Formula & Symmetry & Case & Functional & Remark & Result \\
\hline
amorphous mixed oxide of indium, gallium and zinc in the atomic proportions 3:2:1 & - & O atom (bonded to 2 Ga and 1 Zn; 3.99 Å from the defect) at an O vacancy (charge 0; the missing O was bonded to 2 In and 2 Ga; nearest metals In at 1.9 Å, Ga at 2.2 Å, In at 2.3 Å, Ga at 2.4 Å and In at 2.9 Å) & HSE06 on r2SCAN geometries & such values missed their lab check; a learned potential made the glass; the sign means little, as η is near 1 & ¹⁷O quadrupolar coupling constant C_Q -4.22 MHz \\
a-InGaZnO4 at a low density of 5.24 g/cm³ & - & Zn atom (bonded to 4 O; 3.83 Å from the defect) at an O vacancy holding one H (charge -1; as H on metal; the missing O was bonded to 1 Ga and 2 Zn; nearest metals Zn at 1.6 Å, Ga at 1.7 Å, Zn at 2.1 Å, Zn at 2.8 Å and Zn at 3.7 Å) & r2SCAN & not checked against measurements; a learned potential made the glass; it may ionize in a larger cell; metals trap two of the electrons, and in HSE06 such forms are almost never as stable as charge +1; without the cell's charged background, about 0.2 eV higher per unit of positive charge; with the core hole its sign may differ & initial-state Zn 1s binding energy relative to the average for zinc in the defect-free film -0.40 eV; initial-state Zn 1s core-level binding energy shift relative to the same atom in the defect-free structure -0.40 eV \\
cubic Sc2O3 & - & interstitial Na (Na_i), in the lowest-energy configuration along its migration path & r2SCAN & not checked against measurements & minimum principal component of the elastic dipole tensor, charge state +1, Fermi level at the valence band maximum (positive for expansion) 8.1 eV; intermediate principal double-force moment of the defect (elastic dipole, positive = expansive), charge +1, Fermi level at the top of the valence band 8.1 eV; largest principal value of the elastic dipole tensor in charge state +1 with the Fermi level at the VBM (positive for lattice expansion) 8.4 eV \\
amorphous porous organosilicate (SiCOH) with a 2:3 molar ratio of methyl groups to silicon (Si27C18O45H54 structural model) & - & one Ar atom, lowest-energy solute site in one amorphous cell, centred 2.88 Å from the nearest atom of the solute-free host, minimum solute–host separation r(Ar–H) = 3.01 Å & r2SCAN+rVV10 & not checked against measurements; the glass is a bond-switching model & incorporation energy E_inc (free-gas reference, negative means bound) -0.20 eV; solution-energy zero-point correction ΔE_ZPE 0.01 eV \\
electron-induced loss of a singly charged oxygen cation from gas-phase ZrOBr leaving neutral ZrBr and 2 free electrons & - & - & ωB97M-V//ωB97X-D3(BJ) & not checked against measurements; a ground state's spin is unsure & 0 K thermochemical limit for the reaction 21.57 eV \\
amorphous In-Ga-Zn oxide (In:Ga:Zn = 1:1:2) & - & O atom (bonded to 1 In, 2 Ga and 1 Zn; 2.87 Å from the defect) at interstitial H (charge -1; as a hydroxyl; nearest metals Ga at 2.5 Å, In at 2.7 Å, Ga at 2.8 Å, In at 3.0 Å and Zn at 3.1 Å) & r2SCAN & such values missed their lab check; a learned potential made the glass; the structure isn't a minimum in HSE06; metals trap two of the electrons, and in HSE06 such forms are almost never as stable as charge +1; includes a lasting rearrangement of the glass & ¹⁷O quadrupolar coupling constant C_Q 2.60 MHz; asymmetry parameter η of the electric field gradient tensor 0.66 \\
amorphous mixed oxide of indium, gallium and zinc in the atomic proportions 5:1:3 & - & In atom (neighbours O at 2.05, 2.13, 2.22 and 2.30 Å; H at 1.89 Å; nearest metal Ga at 2.95 Å; 1.89 Å from the defect) at an O vacancy holding one H (charge +1; as H on metal; the missing O was bonded to 2 In and 1 Zn; nearest metals In at 2.1 Å, In at 2.1 Å, Zn at 2.2 Å, In at 3.2 Å and Zn at 3.2 Å) & LAK ΔSCF on r2SCAN geometries & not checked against measurements; a learned potential made the glass; without the cell's charged background, about 0.2 eV higher per unit of positive charge & In 3d core-level shift (CLS) from the mean In binding energy in the pristine film 0.82 eV \\
otherwise H-terminated Si(001)-(2×1) & - & reaction SiF4(g) → SiF3* + F* (dissociative adsorption) at the two atoms of one dimer (bare Si and bare Si), in-plane supercell area of 2.36 nm² & transition-state theory on r2SCAN+rVV10 & this method missed its lab check on barriers & log_10 r for barrier crossing from the gas phase (r in s⁻¹ per unoccupied site, p = 1 Torr, T = 400 °C) 1.4; log_10 r for barrier crossing from the gas phase (r in s⁻¹ per unoccupied site, p = 1 Torr, T = 600 °C) 1.7; log_10 r for barrier crossing from the gas phase (r in s⁻¹ per unoccupied site, p = 1 Torr, T = 800 °C) 1.9; log_10 r for barrier crossing from the gas phase (r in s⁻¹ per unoccupied site, p = 1 Torr, T = 1000 °C) 2.0; lg(k/s⁻¹) for passage over the barrier from the adsorbed state at 400 °C 9.7; lg(k/s⁻¹) for passage over the barrier from the adsorbed state at 600 °C 10.2 \\
Ti(cyclo[CCHCHCHCHCH])(C6H6) adsorbed on Al-terminated γ-TiAl(110) & - & - & rev-vdW-DF2 & - & net adsorbate charge (Bader partitioning of the electron density) -0.34 e; adsorbate-induced work function change, one adsorbate per 1.83 nm² -0.57 eV; maximum harmonic vibrational wavenumber of the adsorbate 3123 cm-1 \\
CoSi2 & Fm-3m & free-standing (100) slab, 1.77 nm thick,, 13-atomic-layer slab, Si termination on both surfaces, 300 K, current ∥ [011] & r2SCAN & not checked against measurements & ballistic conductance per unit width G/W 19.4 G₀/nm; ballistic conductance per unit area 0.850 ×10¹⁵ S/m²; specific ballistic conductance (G/A) divided by its bulk value 1.06; electrical conductivity normalized to the bulk value for the same constant relaxation time 0.944 \\
amorphous mixed oxide of indium, gallium and zinc in the atomic proportions 2:1:1 & - & Ga atom (bonded to 4 O; 3.74 Å from the defect) at interstitial H (charge -1; as H on metal; nearest metals Zn at 1.6 Å, In at 1.8 Å, In at 3.2 Å, In at 3.4 Å and Ga at 3.5 Å) & r2SCAN & not checked against measurements; a learned potential made the glass; usually not the lowest form at this charge; includes a lasting rearrangement of the glass; without the cell's charged background, about 0.2 eV higher per unit of positive charge; with the core hole its sign may differ & initial-state Ga 1s binding energy relative to the average for gallium in the defect-free film -0.37 eV; initial-state Ga 1s core-level binding energy shift relative to the same atom in the defect-free structure -0.15 eV \\
monoclinic (P21/c) ZrO2 with La on 12.5% of the cation sites and compensating vacancies on 3.12% of the O sites & - & stress-free, one quasi-random Zr28La4O62 cell & LDA & - & orientationally averaged static dielectric constant, clamped cell 20.4; smallest principal static relative permittivity, strain-clamped 17.6; intermediate principal value of the clamped static dielectric tensor 20.9; ε_max^S (static, largest principal value) 22.6 \\
MoF5⁺ formation from gaseous MoF5Cl⁺ by neutral loss of Cl & - & - & ωB97M-V//ωB97X-D3(BJ) & not checked against measurements & energy of dissociation at 0 K 0.59 eV \\
CaSi2 & R-3m & Ca–Si vacancy pair & r2SCAN & not checked against measurements; uses lower magnetic states in which it wasn't relaxed & pressure derivative of the migration enthalpy, ∂Hm/∂p, for jumps within the basal plane -10.5 Å³; in-plane attempt frequency ν* (Vineyard), basal plane 67 THz; unstable-mode frequency (magnitude) at the saddle point for a jump in the ab plane 3.6 THz \\
Σ3 (111) symmetric tilt grain boundary about the [1-10] axis in CsCl-type NiAl, with Al substituting for Ni & - & solute concentration per unit boundary area: 7.04 nm⁻² & r2SCAN & - & shortest Al–Ni interatomic distance 2.37 Å; smallest distance between two Al atoms 2.69 Å; Bader charge on the aluminum solute 1.70 e; grain boundary expansion relative to the clean boundary, measured along the boundary normal 0.54 Å \\
CaPtCd & Pnma & geometry optimized at the r²SCAN level, axis convention b < a < c & HSE06 & - & (ρ₀λ)_a, constant mean free path 18.4 ×10⁻¹⁶ Ω m²; ρ₀λ product along b (constant mean free path approximation) 16.4 ×10⁻¹⁶ Ω m²; (ρ₀λ)_c, constant mean free path 15.7 ×10⁻¹⁶ Ω m²; ρ·λ (constant-MFP model, with ρ taken as 3/Tr σ) 16.8 ×10⁻¹⁶ Ω m² \\
LiLaGe2 & Pnma & r2SCAN structure, axes b < a < c & PBEsol + Boltzmann transport with a constant mean free path & not checked against measurements & transverse orbital magnetoresistance Δρ/ρ at Bλ = 100 T nm (averaged over three axes) 2.5 %; transverse orbital magnetoresistance Δρ/ρ at Bλ = 1000 T nm (averaged over three axes) 62 %; relative resistivity change from orbital motion in a longitudinal magnetic field, averaged over three axes at Bℓ = 100 T nm 0.84 %; relative resistivity change from orbital motion in a longitudinal magnetic field, averaged over three axes at Bℓ = 1000 T nm 17 % \\
tetragonal P42/nmc ZrO2 with In substituting 6.25% of the cation sites and charge-compensating vacancies on 1.56% of the O sites & - & fully relaxed, single Zr30In2O63 SQS & r2SCAN & not checked against measurements & computed band-gap energy (counting any defect levels) 4.14 eV \\
Mo(110) surface with a 1/2 ML (2×1) oxygen overlayer in threefold sites & - & C atom (in C11H13Hf; bonded to H, 2 C and Hf; one of 10 alike) of reacted HfCp2Me2 (split into C11H13Hf (on O) and CH3 (on Mo)), surface coverage 0.89 nm⁻² & PBEsol ΔSCF on r2SCAN+rVV10 geometries & not checked against measurements; other products may be lower & core-level C 1s binding-energy shift (relative to C bonded to H, 2 C and Hf in gaseous HfCp2Me2, after adding the adsorbate-free surface's work function) -0.46 eV \\
wurtzite Al0.67Sc0.33N with Ga on 50% of the cation sites & - & stress-free, one quasi-random Ga24Sc16Al8N48 cell & LDA & the same calculation in r2SCAN+rVV10 missed its lab check & ε∞ perpendicular to c 5.94; high-frequency dielectric constant parallel to the c axis 6.17 \\
isolated neutral Zn–In atom pair & - & lowest electronic state found, unrestricted calculation & scalar-relativistic r2SCAN & - & net unpaired electron count at an internuclear distance of 0.7 Å 1; net unpaired electron count at an internuclear distance of 0.8 Å 1; net unpaired electron count at an internuclear distance of 0.9 Å 1; net unpaired electron count at an internuclear distance of 1 Å 3; net unpaired electron count at an internuclear distance of 1.1 Å 3; net unpaired electron count at an internuclear distance of 1.2 Å 3 \\
Ru2Al3 & I4/mmm & Al_Ru–V_Ru defect complex & PBEsol & not checked against measurements; uses lower magnetic states in which it wasn't relaxed & pair binding energy (Ru vacancy and Al on Ru's site, energy cost of separating the pair) 0.30 eV \\
ruthenium (0001) surface, bare before adsorption, with 5.3 × 10¹⁴ H atoms/cm² adsorbed & - & removal of one surface atom as Ru(g), surface area of 0.76 nm² per cell & RPBE//r2SCAN+rVV10 & not checked against measurements; an upper bound & ΔE_removal at the most favorable site found, with any ligands drawn from the surface 7.20 eV \\
otherwise clean GaN(10-10) surface & - & reaction In(CH3)2* → InCH3* + CH3* (decomposition of an adsorbed fragment; the group's CH3 moves to a surface Ga atom that is three or more bonds from its site, and its In atom bonds to a surface N atom that is two bonds from its site) at two bonded surface atoms (Ga-H and N-In(CH3)2), A = 1.32 nm² per surface cell & rev-vdW-DF2//r2SCAN+rVV10 & not checked against measurements; the surface rearranged as it relaxed & reaction energy (ΔE_rxn) -0.27 eV; reaction energy into the product at the optimal site identified -0.85 eV \\
the gas-phase dissociation MoOBr4 → MoOBr3 + Br & - & - & r2SCAN-D4//ωB97X-D3(BJ) & not checked against measurements & BDE at 0 K 1.65 eV \\
pristine TiN(100) & - & reaction MoCl5 → MoCl4* + Cl* at a full inhibitor layer of trimethoxy(phenyl)silane (bound by SiPh(OMe)3 → SiC8H11O2* + CH3O*; 1.1 per nm²), less one molecule per cell,, 1.78 nm² slab cell, gas phase at 10 Pa & transition-state theory on r2SCAN+rVV10 & not checked against measurements; with estimated vibrations & Arrhenius activation energy referenced to the adsorbed state at 400 °C 0.92 eV; log₁₀ of the Arrhenius prefactor for the surface reaction starting from the adsorbed state, in s⁻¹, at 400 °C 13.2; log k (base 10, k in s⁻¹) for the surface reaction from the adsorbed state at 400 °C 6.3; log10(k_rev/s⁻¹) at 400 °C 5.2; log10(r_fwd / s⁻¹) per site at 400 °C, reverse reaction neglected 4.1 \\
4H-SiC & - & Zn on the Si site (ZnSi), lattice site of multiplicity 2 and Wyckoff letter b, bonded to 4 C, bond lengths averaging 1.89 Å & r2SCAN & the spin is unsure & number of unpaired electrons in the 0 charge state 2; number of unpaired electrons in the -1 charge state 1; number of unpaired electrons in the -2 charge state 0.0; Zn local moment for q = -1 (PAW sphere) 0.08 Bohr magnetons \\
pristine InAs(110) surface & - & reaction MoO2Cl2 → MoO2Cl* + Cl* (dissociative adsorption), A = 1.57 nm² per surface cell & HSE06-D3(BJ)//r2SCAN+rVV10 & not checked against measurements & adsorption energy prior to reaction, negative for binding -1.61 eV; overall reaction energy, from the separated reactants to the product -1.92 eV \\
Al_Zn near the a-HfO2/a-InGaZn4O7 interface & - & 2.3 Å from interface 1 on the amorphous InGaZn4O7 side & TASK & one site in one model; shallow levels aren't counted & charge state stable throughout the band gap of amorphous InGaZn4O7 1 e \\
β-Si3N4 & - & pair made of Ge on the Si site and O on the N site (GeSi–ON), charge 0, spin 1/2, on the N site with 3 Si at a mean 1.73 Å, about Cs symmetry, nucleus: N with 3 Si at 1.74 Å, 3.76 Å from the atom with the most spin & r2SCAN on HSE06 geometries & this charge is never the stable one & ¹⁴N NQCC -2.33 MHz; Voronoi spin population of the atom 0.021 electrons \\
gas-phase dissociation SiH3(OCH2CF3)⁺ (in loosely held pieces) → SiH3 + OCH2CF3⁺ (rearranged) & - & - & ωB97M-V//ωB97X-D3(BJ) & not checked against measurements & energy of dissociation at 0 K 2.20 eV \\
amorphous Si44O66 (SiOₓ, x = 1.5) & - & one H2 molecule & rev-vdW-DF2 on r2SCAN+rVV10 geometries & not checked against measurements; the glass is a bond-switching model & energy barrier for permeation from the gas phase to the highest saddle point on the most favourable path through the glass, median across 5 simulation cells 0.36 eV; median of ETS − E_min for diffusion over 5 cells (TS: highest point of the easiest path through the glass, min: lowest-energy site) 0.50 eV \\